Formula, Symmetry, System, Functional, Remark, Substitution energy [eV]
FeAsO₄, "C2, No. 5", "Co on the Fe site (CoFe), substitution level 1/4", DFT-r2SCAN, -, 1.41
In₆AlP₆As, "P1, No. 1", "Se on the P site (SeP) (site 4 of 6), substitution level 1/12", DFT-r2SCAN, doubtful, 0.46